1. gas-phase dissociation ZrCl3(OMe) → ZrCl3 + OCH3: ωB97M-V//ωB97X-D3(BJ) (remark: not checked against measurements) bond dissociation energy D_0 4.94 eV
2. amorphous In-Zn mixed oxide with a molar In-to-Zn ratio of 1:1, O atom (bonded to 2 In and 2 Zn; 3.82 Å from the defect) at interstitial H (charge +1; as a hydroxyl; nearest metals Zn at 2.5 Å, Zn at 2.6 Å, Zn at 2.6 Å, Zn at 2.7 Å and Zn at 2.7 Å): r2SCAN meta-GGA (remark: not checked against measurements; a learned potential made the glass; the structure isn't a minimum in HSE06; includes a lasting rearrangement of the glass; without the cell's charged background, about 0.2 eV higher per unit of positive charge; with the core hole its sign may differ) O 1s BE shift (initial state only) vs. mean O BE of the defect-free film -0.18 eV, ΔEB(O 1s, initial state) with respect to the same site in the defect-free cell -0.03 eV
3. Cl/GaAs(110) with 13.3 Cl atoms nm⁻² adsorbed on the originally clean surface, reaction 1/2 Cl2(g) → Cl(surface), simulation cell with a 1.35 nm² cross-section parallel to the surface: rev-vdW-DF2//r²SCAN+rVV10 (remark: r2SCAN+rVV10 missed its lab check on metals; a rebuilt layer, which a real surface needn't reach) mean energy of reaction for building up this coverage from zero -1.47 eV, interval-averaged reaction energy (coverage from 11.8/nm² to the current coverage) -1.16 eV
4. Ga1 In1 O4 Zn1 (space group P2/m, #10), W_In-Mg_Zn pair, Ga and Zn ordered in rows, charge +3, on the In site with 6 O at 2.15 to 2.21 Å, atom: Mg with 5 O at 1.95 to 2.12 Å, part of the defect: r²SCAN ΔSCF (remark: such values missed their lab check, which had only other elements; the frozen core may make Mg's shifts 10 to 20% too large) ΔEB(Mg 2p) relative to Mg_Zn (q = 0) 0.91 eV, initial-state Mg 2p binding-energy shift with respect to the Mg_Zn defect with charge 0 0.91 eV, final-state screening term in ΔEB(Mg 2p) relative to Mg_Zn(q = 0) 0.00 eV